| Crystal | Case | Theory | Ga–N(ligand ring) bond length (mean) [Å] | Average Ga–OH bond length [Å] | ⟨r(Ga–OH2)⟩ [Å] | Number of H-bonds donated by the solute to the outer waters | Count of accepted hydrogen bonds from outer-sphere water |
|---|---|---|---|---|---|---|---|
| [Ga(C2H3N3)(OH)(H2O)4]2+ in water | octahedral, singlet, ligand bound by 1 ring N, protonated at ring N; ligand, in any protonation state: 1,2,3-triazole | B3LYP-D4/C-PCM with 12 explicit outer waters | 2.087 | 1.905 | 2.033 | 10 | 3 |